{"formula": "silicon-rich hydrogenated amorphous silicon nitride (SiN:H) with 13% H (modelled as Si52N56H16)", "case": "reaction Si-N + HCl → Si-Cl + H-N of one molecule with one Si-N bond, at one 1.78 Å bond picked for a low transition state, with the attacked Si bonded to 3 N and 1 Si, and the leaving N to 3 Si at angles of 103° and 113° to the bond, before the molecule comes", "xc": "r²SCAN+rVV10", "remark": "the glass is a bond-switching model", "Bader charge of the attacked Si [e]": 2.72, "Bader charge of the leaving N [e]": -2.29}